Computed values

MnCrMo (Imma, #74) was studied in r2SCAN meta-GGA, where its density of states at the Fermi level equals 1.04 per eV per atom.

Within r2SCAN meta-GGA, V13Fe2 (P-1) is found to have a density of states at the Fermi level of 0.97 per eV per atom.

PdCrTi₂ (P4/mmm, #123) was studied in r2SCAN meta-GGA, where its density of states at the Fermi level equals 0.63 per eV per atom.

Within r2SCAN+rVV10, Ba₉Sb₃N₂ (P3̄m1, #164) is found to have a density of states at the Fermi level of 0.48 per eV per atom.

Within r2SCAN meta-GGA, ZnRh₅Sc₂Ge₂ (P4/mbm, #127) is found to have a density of states at the Fermi level of 0.19 per eV per atom.

Within r2SCAN+rVV10, RhNiTe₄ (C2/m, #12) is found to have a density of states at the Fermi level of 0.37 per eV per atom.

RuLa₂ (P4₂/mnm, #136) was studied in r2SCAN meta-GGA, where its density of states at the Fermi level equals 0.39 per eV per atom.

La4BiPS2 (P2/m) was studied in r2SCAN+rVV10, where its density of states at the Fermi level equals 0.41 per eV per atom.

Within r2SCAN meta-GGA, Au₁₀Ag₂Ca (Fmmm, #69) is found to have a density of states at the Fermi level of 0.24 per eV per atom.

Zn₁₂CuTi₃ (P4/mmm, #123) was studied in r2SCAN meta-GGA, where its density of states at the Fermi level equals 0.43 per eV per atom.

Within r2SCAN meta-GGA, Sn₄GaPd₃Sr₂ (P4̄m2, #115) is found to have a density of states at the Fermi level of 0.39 per eV per atom.

Zn₅CuFe₄ (P4/mmm, #123) was studied in r2SCAN meta-GGA, where its density of states at the Fermi level equals 0.40 per eV per atom.

Pd₂LaCa (P4/mmm, #123) was studied in r2SCAN meta-GGA, where its density of states at the Fermi level equals 0.43 per eV per atom.

Within r2SCAN meta-GGA, ZnAu₆Mg₂ (P4₂/mnm, #136) is found to have a density of states at the Fermi level of 0.24 per eV per atom.

Lu2Ni2In (P4/mbm) was studied in r2SCAN meta-GGA, where its density of states at the Fermi level equals 0.53 per eV per atom.

MoW₂Ta (Immm, #71) was studied in r2SCAN meta-GGA, where its density of states at the Fermi level equals 0.38 per eV per atom.

Within r2SCAN+rVV10, NiYSrTe₃ (C2/m, #12) is found to have a density of states at the Fermi level of 0.26 per eV per atom.

Ta3Ru5 (Cmmm) was studied in r2SCAN meta-GGA, where its density of states at the Fermi level equals 0.57 per eV per atom.

Within r2SCAN meta-GGA, Ta₂BP (P6₃/mmc, #194) is found to have a density of states at the Fermi level of 0.21 per eV per atom.

Within r2SCAN meta-GGA, Cu₇Sc₂ (R3̄m, #166) is found to have a density of states at the Fermi level of 0.68 per eV per atom.

Ga₃Pd₂Rh₃ (Immm, #71) was studied in r2SCAN meta-GGA, where its density of states at the Fermi level equals 0.64 per eV per atom.

Ta₄CuTe₄Se₄ (F4̄3m, #216) was studied in r2SCAN meta-GGA, where its density of states at the Fermi level equals 0.62 per eV per atom.

Within r2SCAN meta-GGA, Ti3C2Bi (P63/mmc) is found to have a density of states at the Fermi level of 0.49 per eV per atom.

Within r2SCAN meta-GGA, Al₃AgMg (P1̄, #2) is found to have a density of states at the Fermi level of 0.32 per eV per atom.